{"formula": "InGaZnO4", "sg": "R3m, rhombohedral", "case": "(11-20)-plane biaxial strain: +1.5%", "xc": "r2SCAN+D4", "electron effective mass [m_e]": 0.22, "experimental value": "unstrained InGaZnO4 (amorphous): electron mass = 0.34 m_e"}
{"formula": "Mo3CrAl2C2", "sg": "P3m1, trigonal", "case": "shear strain of +6.75% between the [1-100] and [11-20] directions", "xc": "SevenNet-0 (machine-learned potential)", "energy relative to the unstrained cell [meV/atom]": 10.90, "shear stress [GPa]": 3.985}
{"formula": "TiNiSi4", "sg": "F222", "xc": "HSE06 hybrid DFT", "remark": "without LO-TO splitting", "highest zone-center phonon [cm-1]": 472}
{"formula": "ordered In0.375Ga0.625Se0.625S0.375", "sg": "P3m1, trigonal", "case": "under 1 GPa pressure", "xc": "HSE06+D3", "change in volume [%]": -3.750}
{"formula": "CrMn3Te8", "sg": "R-3m, rhombohedral", "xc": "r2SCAN+rVV10", "volume [Å³/atom]": 27.0}
{"formula": "Mg2HfZrN4", "sg": "P2/m", "case": "-2% biaxial strain in the (001) plane", "xc": "r2SCANh", "calculated band gap [eV]": 1.98}
{"formula": "C16H24I4CuN2", "sg": "C2, monoclinic", "xc": "optB86b-vdW+U", "magnetic moment [μB/atom]": 0.02}
{"formula": "SrCuSi", "sg": "P63/mmc, hexagonal", "xc": "HSE06 hybrid DFT", "volume [Å³/atom]": 23.0}
{"formula": "ordered Sc0.25Ga0.5Al0.25N", "sg": "Pm, monoclinic", "case": "under 4 GPa pressure", "xc": "r2SCAN meta-GGA", "calculated band gap [eV]": 3.35}
{"formula": "Fe2CrCSn", "sg": "P4/mmm, tetragonal", "case": "(001)-plane biaxial strain: -2%", "xc": "rVV10", "remark": "doubtful", "volume [Å³/atom]": 11.7}
{"formula": "ordered Zn1.5Cd0.5GaNO2", "sg": "P1, triclinic", "case": "-0.75% [100] uniaxial strain", "xc": "r2SCAN meta-GGA", "electron effective mass [m_e]": 0.16}
{"formula": "ordered Hf0.5Ti0.5GeO4", "sg": "I-4, tetragonal", "case": "(001)-plane biaxial strain: -1.6%", "xc": "HSE06 hybrid DFT", "calculated smallest direct gap [eV]": 4.495, "median energy of the optical transitions [eV]": 9.880}